Simulation summary

Crystal & Case & Functional & Remark & Result \\
\hline
am-InGaZnO$_{4}$ & Ga atom (bonded to 5 O; 3.99 Å from the defect) at an O vacancy holding two H (charge 0; as two H on metals; the missing O was bonded to 1 Ga and 3 Zn; nearest metals Zn at 1.7 Å, Zn at 1.9 Å, Zn at 2.5 Å, Ga at 3.1 Å and In at 3.4 Å) & LAK on r2SCAN geometries & such values missed their lab check; a learned potential made the glass & quadrupole coupling C_Q of ⁷¹Ga 11.3 MHz \\
amorphous SiO$_{2}$ surface with an OH density of 4.1 nm⁻² & reaction OH* + Si(OH)(OtBu)3 → C12H27O4Si* + H2O (Si(OH)(OtBu)3 = tris(tert-butoxy)(hydroxy)silane), 1.45 nm² supercell & r2SCAN+rVV10 & this method missed its lab check on barriers; one patch of a glass that a learned potential made; the slab has a lower form & activation barrier (from the adsorbed state) 1.49 eV; transition-state energy (relative to the separated reactants) -0.05 eV \\